{"compound": "bare cubic TaN(100), distorted versus amorphous SiO2 with 4.1 OH per nm²", "system": "initial uptake of Hf(NO3)4 with no inhibitor, precursor pressure at the surface 10 Pa", "method": "transition-state theory on optB88-vdW//r2SCAN+rVV10 (no better than guessing on published processes)", "remark": "r2SCAN+rVV10 missed its lab check on sticking probabilities; first steps on ideal surfaces, not a film's selectivity; one patch of a glass that a learned potential made; the slab has a lower form; this approach missed its lab check on selectivity; uptake on TaN(100) may be too high", "log₁₀ of the uptake selectivity ratio, TaN(100) over SiO₂, at 250 °C": 2.4, "log₁₀ of the uptake selectivity ratio, TaN(100) over SiO₂, at 350 °C": 3.0}